Calculated properties

Q: What does HSE give for a Si vacancy near the interface of a HfO2/SiO2 stack on Si(110) (2.7 Å into the Si from interface 4, the lower (110) face of Si against SiO2, at a site bonded to 4 Si, Fermi level at the VBM of Si, against Si) (remark: one site in one model; a nearby site is lower; a lower state of another sort isn't counted; not converged with the cell's size; not checked against measurements)?
A: The formation energy, charge state +2 is 2.85 eV and the formation energy, charge state +1 is 2.84 eV.

Q: What does r2SCAN+rVV10//rev-vdW-DF2 give for SiH3SiHSiH3 on Si-terminated CoSi2(111) with 1.8 preadsorbed PF3 per nm² (in-plane cell area 1.12 nm²) (remark: the same calculation in rev-vdW-DF2 missed its lab check on clean surfaces; an adsorbed state may be short-lived)?
A: The formation energy w.r.t. SiH4(g) + H2(g) is -1.22 eV.

Q: What does RPBE//rev-vdW-DF2 give for Hf(cyclo[CCHCHCHCH])(N(CH3)2)3 adsorbed on Hf/N-terminated HfN(100) (remark: the same calculation in rev-vdW-DF2 missed its lab check; an adsorbate's ring lies on the surface, and has nearly left its metal)?
A: The formation energy taking Hf(s), CH4(g), NH3(g) and H2(g) as the reference states is 10.92 eV.

Q: What does optB88-vdW//rev-vdW-DF2 give for Al(CH3CH(CH2)CH3)2Cp adsorbed on Al-terminated D023-ZrAl3(110) (remark: the same calculation in rev-vdW-DF2 missed its lab check; some starts fell apart, so it may be short-lived)?
A: The energy of formation from gaseous Al(CH3CH(CH2)CH3)2Cp is -1.41 eV and the formation energy E_f with respect to solid aluminum and gaseous CH4 and H2 is 9.25 eV.

Q: What does RPBE//rev-vdW-DF2 give for CN adsorbed on Ni/Si-terminated NiSi(111) (remark: the same calculation in rev-vdW-DF2 missed its lab check)?
A: The energy of formation from CH4(g), NH3(g) and H2(g) is 2.80 eV.

Task: estimate the RPBE//rev-vdW-DF2 result for BH2 adsorbed on Ru(0001) precovered with 11.8 O per nm² (1.02 nm² cell) (remark: the same calculation in rev-vdW-DF2 missed its lab check on clean surfaces).
Answer: formation energy w.r.t. BH3(g) + H2(g) -0.82 eV and adsorption energy difference from the bare surface (positive if weaker) 0.96 eV

Task: estimate the RPBE//rev-vdW-DF2 result for O atom on the mixed Al/Co-terminated CoAl(110) surface bearing 3.3 Al(CH3)/nm² (in-plane cell area 0.91 nm²) (remark: the same calculation in rev-vdW-DF2 missed its lab check on clean surfaces; the program warned about an electronic state).
Answer: formation energy w.r.t. H2O(g) + H2(g) -0.46 eV and adsorption energy difference from the bare surface (positive if weaker) -0.15 eV

Q: What does RPBE//rev-vdW-DF2 give for Ti(HN(CH3)2)(N(CH3)2)Cp(NH) adsorbed on N/Ti-terminated TiN(100) (remark: the same calculation in rev-vdW-DF2 missed its lab check; some starts fell apart, so it may be short-lived)?
A: The formation energy taking Ti(s), CH4(g), NH3(g) and H2(g) as the reference states is 10.34 eV.

Task: estimate the HISS result for the N_C defect near the polar-face SiO2/4H-SiC interface (3.9 Å into the 4H-SiC from interface 1, the Si face, (0001), of 4H-SiC against SiO2, at a site bonded to 4 Si, Fermi level at the VBM of 4H-SiC, against N2 molecules and graphite) (remark: one site in one model; not checked against measurements).
Answer: formation energy, charge state +1 -2.85 eV and formation energy, charge state -1 4.36 eV

Task: estimate the rev-vdW-DF2 result for NH2 on Si-terminated tetragonal WSi2(112) at an initial Si adatom coverage of 14.5 × 10¹⁴ cm⁻² (in-plane cell area 1.24 nm²) (remark: this method missed its lab check on clean surfaces; the search may have missed a lower arrangement of the layer).
Answer: formation energy w.r.t. NH3(g) + H2(g) -0.99 eV and adsorption energy difference from the bare surface (positive if weaker) 0.08 eV

Q: What does r²SCAN give for Cl at an interstitial site in amorphous In-Ga-Zn oxide (In:Ga:Zn = 1:1:2 at. ratio) (at a site where it rests at charge -1 as a chloride ion, with Cl bonded to Zn at 2.42 Å, Ga at 2.54 Å, Zn at 2.61 Å, Fermi level at the conduction band minimum, against ½Cl2) (remark: a learned potential made the glass; not checked against measurements; one site in one model; includes a lasting rearrangement of the glass)?
A: The formation energy of the defect in the -1 charge state is -0.65 eV.

Q: What does optB88-vdW//rev-vdW-DF2 give for BH2(ads) on Mo(321) with an initial acetylacetonate coverage of 1.8 per nm² (1.67 nm² cell, acac: acetylacetonate) (remark: the same calculation in rev-vdW-DF2 missed its lab check on clean surfaces; the layer has a lower arrangement that the search missed)?
A: The formation energy w.r.t. BH3(g) + H2(g) is -2.58 eV.